Simulation summary

| Compound | Symmetry | Case | Method | Remark | Result | observed |
|---|---|---|---|---|---|---|
| Sn5Ge7Si4 | P3m1 | Al substituting for Sn (next to 3 Si and 1 Sn), 1 in 15 | r2SCAN+rVV10 | doubtful | net spin moment of the cell 0.269 μB; largest spin moment on one atom 0.023 μB | - |
| ordered Mg0.5Hg0.25Zn0.25S | I-42m | - | PET-OMat-S+D3(BJ) (machine-learned potential) | - | elastic constant C44 28.40 GPa; Poisson's ratio (Hill average) 0.355; longitudinal speed of sound in a polycrystal 4.637 km/s; transverse speed of sound in a polycrystal 2.200 km/s; elastic Debye temperature 261.7 K | - |
| Pd3Al | I4/mcm | Ge substituting for Al, 1 in 8 | hybrid DFT (HSE06) | - | substitution energy 0.8 eV | - |
| TaMo | P4mm | neutral nitrogen interstitial (N_i), supercell size: 24 atoms | hybrid DFT (HSE06) | - | density of states within about 0.4 eV of the Fermi level 0.443 states/eV per atom | - |
| Pd8AuZn2 | Immm | - | DFT-PBEsol | - | density of states within about 0.4 eV of the Fermi level 0.949 states/eV per atom | - |
| ordered CaRhFeAs0.5P1.5 | C2 | - | DFT-PBEsol | - | volume 15 Å³/atom | - |
| Pd6AuIn8(0001) surface | R-3 | film thickness 11.0 Å | DFT-PBEsol | - | surface energy 1.0 J/m2 | - |
| Sr8Te3SeH8 | C2/m | - | PET-OMat-S (machine-learned potential) | - | volume 22 Å³/atom | - |
| CrRu2 | Pnma | (100) surface, 5.1 Å film | TM | - | work function 4.7 eV | - |
| ordered Sn0.2Ge0.8S0.2Te0.1Se0.7 | Pm | - | DFT-PBEsol | - | formation energy -0.3 eV/atom | - |
| In5Al3P3As5 | Pm | neutral As-on-P antisite (next to 3 Al and 1 In), 32-atom cell, from the pure elements | PET-OMat-S (machine-learned potential) | - | formation energy 0.1 eV | - |
| cubic SrTiO3 | Pm-3m | neutral Li interstitial, 40-atom cell | DFT (r2SCAN) | doubtful: the cell's symmetry or starting geometry may have kept it from a lower structure | calculated widest gap near the Fermi level 2.420 eV; calculated gap between filled and empty levels 0.000 eV | undoped SrTiO3 (Pm-3m): band gap = 3.2 eV (298 K) |